DFT results

BEEF-vdW gives Ba2AgAu4Sb3 [P-4m2] (remark: doubtful: it includes the strain energy of another functional's geometry) an energy of formation of -0.55 eV/atom. r²SCAN gives MoPtGa [Cmmm] an energy of formation of -0.23 eV/atom. N12 predicts that W₃CAs [Cmcm] has an energy of formation of 0.03 eV/atom. GGA-PBEsol gives Co₃Ni₈ [C2/m] an energy of formation of 0.00 eV/atom. r²SCAN predicts that Sc₃As₂Se [P6₃/mmc] has an energy of formation of -1.74 eV/atom. RPA@r²SCAN gives ScZrNO₂ [I2₁2₁2₁] an energy of formation of -2.84 eV/atom. HSE gives Au₆Si [P4/mmm] an energy of formation of 0.01 eV/atom. r²SCAN gives Ag₂CuSn₂ [I4mm] an energy of formation of 0.14 eV/atom.